Q: What does r2SCAN give for the (100) surface of Li2CaSiO4 in I-42m?
A: The E_surf is 1.18 J/m2.

Q: What does r2SCAN give for Sc3CuSi3 in C2/m?
A: The magnetic moment per atom is 0.00 μB/atom.